Calculated properties

## Cd2Ge2P3As [C2], carbon dopant on an arsenic site (C_As), sublattice concentration 1/4
r²SCAN results
lattice constant a: 12.25 angstrom
cell parameter along the b axis: 5.742 angstrom
lattice constant c: 5.760 angstrom
average distance from the dopant site to its 4 nearest neighbors: 2.124 angstrom
relative change in volume per atom: -3.639 %